Calculated properties

Ag$_{6}$CSe [P$\bar{6}$m2]
functional: LAK
electronic DOS in a window of about ±0.2 eV centered on the Fermi energy: 0.228 states/eV per atom

LaTe [P6$_{3}$mc]
functional: DFT-LDA
remark: doubtful: it relaxed to a cell whose proportions differ from the given one's by over 8%
electronic DOS in a window of about ±0.2 eV centered on the Fermi energy: 1.641 states/eV per atom
average v$_{F}$: 1.918 10⁵ m/s
total energy with respect to the NaCl-type structure: 700.4 meV atom⁻¹

Ag3Cu3Al2 [R-3m]
functional: DFT (PBEsol)
electronic DOS in a window of about ±0.2 eV centered on the Fermi energy: 0.272 states/eV per atom

LaTe$_{3}$, 2D form, biaxially strained in plane by +1%
functional: DFT (PBE)
remark: doubtful
electronic DOS in a window of about ±0.2 eV centered on the Fermi energy: 0.260 states/eV per atom

Ge$_{2}$SbScO$_{5}$ [P3m1]
functional: LAK
electronic DOS in a window of about ±0.2 eV centered on the Fermi energy: 0.187 states/eV per atom

Al3N2Sb [P3m1]
functional: r2SCAN meta-GGA
electronic DOS in a window of about ±0.2 eV centered on the Fermi energy: 0.180 states/eV per atom

Hg$_{2}$SnSe$_{2}$Te [I4/mmm]
functional: r2SCAN meta-GGA
electronic DOS in a window of about ±0.2 eV centered on the Fermi energy: 0.267 states/eV per atom

CaCu$_{5}$ [P6/mmm]
functional: DFT-LDA
electronic DOS in a window of about ±0.2 eV centered on the Fermi energy: 0.440 states/eV per atom